{"formula": "TiTaRu2Si4", "sg": "No. 99", "xc": "PET-OMat-S (machine-learned potential)", "E_form [eV atom⁻¹]": -0.40}
{"formula": "Y2Se3", "sg": "No. 164", "xc": "DFT-HSE06", "computed lowest direct bandgap [eV]": 2.317, "directional harmonic mean hole mass ⟨1/mh*⟩⁻¹ [m_0]": 0.288, "median of the optical transition energies [eV]": 5.202}
{"formula": "SrCo3", "sg": "R-3m", "case": "on the lattice of SrCu3", "xc": "DFT-PBEsol", "density of states N(E) averaged over approximately EF ± 0.2 eV [states/eV per atom]": 1.029, "mean magnitude of the group velocity on the Fermi surface [10⁵ m/s]": 2.890, "spin polarisation near the Fermi level [%]": -57.68, "highest spin moment of any atom [Bohr magnetons]": 1.568}
{"formula": "Al4BAs5", "sg": "No. 119", "case": "in the Al4BP5 lattice", "xc": "DFT-HSE06", "computed lowest direct bandgap [eV]": 1.430, "directional harmonic mean hole mass ⟨1/mh*⟩⁻¹ [m_0]": 0.290}